{"formula": "trigonal As2Sr3", "sg": "P-3m1, trigonal", "case": "T/K = 300", "xc": "r²SCAN+rVV10", "percentage ratio of third-order to harmonic forces under classical thermal sampling": 18, "100 × τ_4ph⁻¹/τ_total⁻¹ for heat-carrying modes": 13, "percentage contribution of tunneling to thermal conductivity": 14}
{"formula": "Rb3GaO3", "sg": "C2/m", "case": "at 300 K", "xc": "r²SCAN", "percentage ratio of third-order to harmonic forces under classical thermal sampling": 21, "100 × τ_4ph⁻¹/τ_total⁻¹ for heat-carrying modes": 17, "percentage contribution of tunneling to thermal conductivity": 25}
{"formula": "ZnCoP2O7", "sg": "P21/c", "case": "at 600 K", "xc": "r²SCAN+U", "percentage ratio of third-order to harmonic forces under classical thermal sampling": 19, "100 × τ_4ph⁻¹/τ_total⁻¹ for heat-carrying modes": 17, "percentage contribution of tunneling to thermal conductivity": 41}
{"formula": "CeCuS2", "sg": "P21/c", "case": "at 300 K", "xc": "r²SCAN", "percentage ratio of third-order to harmonic forces under classical thermal sampling": 21, "100 × τ_4ph⁻¹/τ_total⁻¹ for heat-carrying modes": 25, "percentage contribution of tunneling to thermal conductivity": 23}
{"formula": "triclinic Al2Se3TeZn", "sg": "P1, triclinic", "case": "T/K = 300", "xc": "r²SCAN+rVV10", "percentage ratio of third-order to harmonic forces under classical thermal sampling": 18, "100 × τ_4ph⁻¹/τ_total⁻¹ for heat-carrying modes": 7, "percentage contribution of tunneling to thermal conductivity": 1}
{"formula": "MgAgAs-type LuNiSb", "case": "T/K = 300", "xc": "r²SCAN", "percentage ratio of third-order to harmonic forces under classical thermal sampling": 14, "100 × τ_4ph⁻¹/τ_total⁻¹ for heat-carrying modes": 6, "percentage contribution of tunneling to thermal conductivity": 0.00}
{"formula": "BaPtRuO6", "sg": "P312", "case": "at 600 K", "xc": "r²SCAN", "percentage ratio of third-order to harmonic forces under classical thermal sampling": 23, "100 × τ_4ph⁻¹/τ_total⁻¹ for heat-carrying modes": 14, "percentage contribution of tunneling to thermal conductivity": 12}
{"formula": "C11b Ge2Mo", "case": "T/K = 300", "xc": "r²SCAN", "percentage ratio of third-order to harmonic forces under classical thermal sampling": 13, "100 × τ_4ph⁻¹/τ_total⁻¹ for heat-carrying modes": 14, "percentage contribution of tunneling to thermal conductivity": 1}
{"formula": "rhombohedral B3Ba3InO9", "sg": "R-3, rhombohedral", "case": "T/K = 600", "xc": "r²SCAN", "percentage ratio of third-order to harmonic forces under classical thermal sampling": 19, "100 × τ_4ph⁻¹/τ_total⁻¹ for heat-carrying modes": 10, "percentage contribution of tunneling to thermal conductivity": 30}
{"formula": "monoclinic O8P2ScV", "sg": "C2/m, monoclinic", "case": "T/K = 600", "xc": "r²SCAN+U", "percentage ratio of third-order to harmonic forces under classical thermal sampling": 19, "100 × τ_4ph⁻¹/τ_total⁻¹ for heat-carrying modes": 8, "percentage contribution of tunneling to thermal conductivity": 9}
{"formula": "trigonal AlF6InV", "sg": "P312, trigonal", "case": "T/K = 300", "xc": "r²SCAN+U", "percentage ratio of third-order to harmonic forces under classical thermal sampling": 18, "100 × τ_4ph⁻¹/τ_total⁻¹ for heat-carrying modes": 26, "percentage contribution of tunneling to thermal conductivity": 17}
{"formula": "monoclinic Au2CuF8", "sg": "P2_1/c, monoclinic", "case": "T/K = 300", "xc": "r²SCAN", "percentage ratio of third-order to harmonic forces under classical thermal sampling": 18, "100 × τ_4ph⁻¹/τ_total⁻¹ for heat-carrying modes": 13, "percentage contribution of tunneling to thermal conductivity": 15}